Simulation summary

* BaScAu [P4/nmm, tetragonal], Zr substitutional on Sc (Zr_{Sc}), 1 in 8: PET-OMat-S (machine-learned potential) energy of substitution 0.54 eV